First-principles data

We ran r2SCAN+D3(BJ) on neutral P on the Ga site (P_Ga) (site 3 of 3) in trigonal Ga3Al5N7P in #156 (48-atom cell, from the pure elements) and found that its formation energy is 3.63 eV. We ran MS1 on the (101) tetragonal Pd4Ni surface in #139 (8.1 Å film) (remark: doubtful: it includes the strain energy of another functional's geometry) and found that its surface energy is 1.68 J/m2. When the (010) orthorhombic Ti5Nb surface in #38 (8.2 Å film) is calculated with DFT-r2SCAN, the density of states within about 0.2 eV of the Fermi level is 1.349 states/eV per atom. We ran r2SCAN+SOC on the (100) tetragonal TaVSi surface in #129 (8.8 Å film) and found that its work function is 4.38 eV. When the (311) antifluorite Mg2Si surface (17.2 Å film) is calculated with DFT-PBEsol, the work function is 3.86 eV. When Mn substituting for Cu in Sr2Cu in I4/mcm (1 in 8) is calculated with DFT-PBEsol, the substitution energy is 1.31 eV. We ran vdW-DF2 on orthorhombic Mo3WPt4 in #42 and found that its formation energy is -0.24 eV/atom. We ran DFT-r2SCAN on the (101) L10 VPt surface (19.8 Å film) and found that its work function is 5.06 eV.